{"formula": "the fifth transition state in the aqueous cleavage of the Si-N bond of Si(NH2)2(OH)-NHSiH3 (a cluster model of silicon nitride) by H2F3⁻", "case": "3 further explicit waters, etchant at 1 mol/L, associative path; at this point: H transfer", "xc": "ωB97M-V/SMD//B3LYP-D4", "Si-N Wiberg bond order (bond to the leaving group)": 0.43, "intrinsic atomic orbital charge on the central Si [e]": 1.84, "intrinsic atomic orbital charge on the leaving N [e]": -0.94}
{"formula": "the second transition state in the aqueous cleavage of the Si-N bond of Si(CH2SiH3)(OH)2-NHSiH3 (a cluster model of SiCN) by H3PO4", "case": "3 further explicit waters, etchant at 1 mol/L, associative path; at this point: Si-N breaks", "xc": "ωB97M-V/SMD//B3LYP-D4", "Si-N Wiberg bond order (bond to the leaving group)": 0.25, "intrinsic atomic orbital charge on the central Si [e]": 1.77, "intrinsic atomic orbital charge on the leaving N [e]": -0.96}
{"formula": "second transition state in the aqueous cleavage of the Si-N bond of SiF3-N(SiH3)2 (a cluster model of silicon nitride) by HF with acetic acid", "case": "3 further explicit waters, etchant at 1 mol/L, its parts already together, associative path; at this point: H transfer", "xc": "ωB97M-V/SMD//B3LYP-D4", "Si-N Wiberg bond order (bond to the leaving group)": 0.61, "intrinsic atomic orbital charge on the central Si [e]": 2.02, "intrinsic atomic orbital charge on the leaving N [e]": -1.22}
{"formula": "fourth intermediate in the aqueous cleavage of the Si-N bond of Si(NH2)2(OH)-NHSiH3 (a cluster model of silicon nitride) by F⁻ with NH4⁺", "case": "3 further explicit waters, etchant at 1 mol/L, its parts already together, associative path; at this point: adduct", "xc": "ωB97M-V/SMD//B3LYP-D4", "Si-N Wiberg bond order (bond to the leaving group)": 0.43, "intrinsic atomic orbital charge on the central Si [e]": 1.79, "intrinsic atomic orbital charge on the leaving N [e]": -0.95, "Si-F Wiberg bond order (new bond)": 0.54}
{"formula": "the second transition state in the aqueous cleavage of the Si-N bond of Si(OSiH3)2(NH2)-NHSiH3 (a cluster model of silicon oxynitride) by acid hydrolysis with H3O⁺", "case": "3 further explicit waters, etchant at 1 mol/L, associative path; at this point: H transfer", "xc": "ωB97M-V/SMD//B3LYP-D4", "Si-N Wiberg bond order (bond to the leaving group)": 0.77, "intrinsic atomic orbital charge on the central Si [e]": 1.81, "intrinsic atomic orbital charge on the leaving N [e]": -1.16}
{"formula": "fifth transition state in the aqueous cleavage of the Si-N bond of SiF3-N(SiH3)2 (a cluster model of silicon nitride) by H2SO4", "case": "3 further explicit waters, etchant at 1 mol/L, its parts already together, associative path; at this point: Si-N breaks", "xc": "ωB97M-V/SMD//B3LYP-D4", "Si-N Wiberg bond order (bond to the leaving group)": 0.08, "intrinsic atomic orbital charge on the central Si [e]": 2.00, "intrinsic atomic orbital charge on the leaving N [e]": -1.16}
{"formula": "seventh intermediate in the aqueous cleavage of the Si-N bond of Si(NH2)2F-NHSiH3 (a cluster model of silicon nitride) by water (helped by H2PO4⁻)", "case": "3 further explicit waters, etchant at 1 mol/L, associative path; at this point: adduct", "xc": "ωB97M-V/SMD//B3LYP-D4", "Si-N Wiberg bond order (bond to the leaving group)": 0.46, "intrinsic atomic orbital charge on the central Si [e]": 1.81, "intrinsic atomic orbital charge on the leaving N [e]": -0.94}
{"formula": "second intermediate that forms as water, with the help of H₃PO₄, splits the Si–N bond of the silicon nitride model cluster Si(NHSiH₃)₂F-NHSiH₃ in aqueous solution", "case": "3 further explicit waters, etchant at 1 mol/L, associative path; at this point: adduct", "xc": "ωB97M-V/SMD//B3LYP-D4", "Si-N Wiberg bond order (bond to the leaving group)": 0.81, "intrinsic atomic orbital charge on the central Si [e]": 1.79, "intrinsic atomic orbital charge on the leaving N [e]": -1.17, "Si-O Wiberg bond order (new bond)": 0.47}